Calculated properties

When ZnAl5 (space group P63/mmc) is calculated with DFT-PBEsol, the mean atomic volume is 16 Å^3/atom.

We ran DFT-HSE06 on LiAlSi7As2 (space group P63mc) (temperature: 300) and found that its HSE06-BTE ratio of four-phonon to total scattering for heat-conducting modes at T = 300 K is 8.8 % and its κ-weighted median phonon MFP (HSE06, BTE, 300 K) is 89.7 nm.

We ran DFT-r2SCAN on BaGe2As2 (space group P42mc) and found that its crystallographic density D_x is 5.34 g/cc, its ΔE vs. competing phases is -17 meV/atom and its energy of cohesion is 3.73 eV/atom. Experiment gives it a density of 5.37 g/cm³ (single crystal, measured density).

We ran DFT-HSE06 on CuBe2BS4 (space group I-4) (temperature: 300) and found that its c-axis lattice thermal conductivity at 300 K from the Boltzmann transport equation with HSE06 is 21.40 W/mK.

When Zr3CdO (space group Cmcm) is calculated with DFT-r2SCAN, the net magnetization is 0.0 μB per atom.

We ran DFT-r2SCAN on ErNbRuOs (space group F-43m) (remark: 4f moments left out) and found that its net magnetization is 0.0 μB per atom.

We ran DFT-PBEsol on Zr2C (space group P42/mnm) and found that its mean atomic volume is 17 Å^3/atom.

When LiGa2SnSb (space group R3m) (temperature: 300) is calculated with Boltzmann equation in PET-MAD, on a structure that the potential relaxed and DFT didn't, the average lattice thermal conductivity at 300 K from the Boltzmann transport equation with a machine-learned potential is 8.83 W/mK, the largest principal value of the lattice thermal conductivity tensor at 300 K (machine learning interatomic potential, phonon BTE) is 9.56 W/mK, the lattice thermal conductivity along the least conductive direction at 300 K (BTE, machine-learned potential) is 7.38 W/mK, the highest-to-lowest directional ratio of lattice thermal conductivity κ_l at 300 K obtained by solving the BTE with a machine learning potential (MLP) is 1.29, the isotopically pure mean κ_L at 300 K (MLIP, BTE) is 8.98 W/mK and the average phonon linewidth as a percentage of frequency at 300 K from a BTE calculation with a machine learning potential (MLP) is 1.26 %.